Simulation summary

## triclinic K9(CN2)4(N3) in P-1
HSE06 hybrid DFT results
calculated energy gap: 3.98 eV

## tetragonal LiMn2NSe in P4/mmm
a test of r²SCAN's magnetic order (no splitting calculated) results
HSE06 mean altermagnetic band splitting: 0.000 eV